At the PBEsol level, tetragonal NbWCr₂N₂ (P4/nmm, No. 129) (P4/nmm order with 0% unlike pairs) shows an average volume per atom of 11 Å³/atom.

At the LDA level, hexagonal LuRu₃B₂ (P6/mmm, No. 191) shows a density of electronic states g(E) within roughly 0.2 eV on either side of the Fermi level of 0.615 states/eV per atom.